* AlCrF6 (P-31c): HSE theoretical minimum vertical gap between the valence and conduction bands 5.94 eV
* C19H16ClNO3 (P21, No. 4): HSE theoretical minimum vertical gap between the valence and conduction bands 3.23 eV, theoretical E_gap with SO coupling 3.15 eV
* Cl4CoMg (P2/m, No. 10): HSE theoretical minimum vertical gap between the valence and conduction bands 4.39 eV
* Sr2GeS4 (Pnma): HSE theoretical minimum vertical gap between the valence and conduction bands 3.73 eV, theoretical E_gap with SO coupling 3.73 eV
* Fr2TlScCl6 (Fm-3m): HSE theoretical minimum vertical gap between the valence and conduction bands 4.56 eV, theoretical E_gap with SO coupling 4.44 eV, theoretical smallest direct gap including spin–orbit coupling (SOC) 4.44 eV
* O9Te4 (R-3, No. 148): GW (G₀W₀@r2SCAN) theoretical minimum vertical gap between the valence and conduction bands 4.33 eV, renormalisation factor Z at the valence-band maximum 0.78, quasiparticle renormalization factor Z at the CBM 0.81, theoretical E_gap with SO coupling 4.16 eV, theoretical smallest direct gap including spin–orbit coupling (SOC) 4.30 eV
* CNiO3 (Pnma, No. 62): HSE theoretical minimum vertical gap between the valence and conduction bands 5.09 eV
* Cs3LiNp3S8 (R-3m, No. 166): r2SCAN+rVV10 theoretical minimum vertical gap between the valence and conduction bands 1.19 eV
* Cl9Cs3Mn2Pb (P-3m1, No. 164): HSE theoretical minimum vertical gap between the valence and conduction bands 4.65 eV, theoretical E_gap with SO coupling 3.76 eV
* Be2F8K3Na (P-3m1, No. 164): HSE theoretical minimum vertical gap between the valence and conduction bands 9.34 eV, theoretical E_gap with SO coupling 9.27 eV
* K2O2Pd (Immm, No. 71): GW (G₀W₀@r2SCAN) theoretical minimum vertical gap between the valence and conduction bands 3.90 eV, renormalisation factor Z at the valence-band maximum 0.74, quasiparticle renormalization factor Z at the CBM 0.76, theoretical E_gap with SO coupling 3.68 eV, theoretical smallest direct gap including spin–orbit coupling (SOC) 3.90 eV
* Sr2MgP2 (Ibam): HSE theoretical minimum vertical gap between the valence and conduction bands 1.97 eV, theoretical E_gap with SO coupling 1.97 eV
* C9H24Cl2N2O (P-1): HSE theoretical minimum vertical gap between the valence and conduction bands 6.92 eV, theoretical E_gap with SO coupling 6.91 eV
* F6LiPuV (P-31c, No. 163): HSE theoretical minimum vertical gap between the valence and conduction bands 2.68 eV
* BaFe4O8Sr (P-31m, No. 162): HSE theoretical minimum vertical gap between the valence and conduction bands 4.74 eV
* AgNbS3 (P-1, No. 2): r2SCAN+rVV10 theoretical minimum vertical gap between the valence and conduction bands 0.36 eV